Calculated properties

RPBE predicts that the (010) surface of InSb-IV (Cmcm) has a WF of 4.2 eV. Measurements on InSb (zinc blende, F-43m) find a work function of 4.77 eV.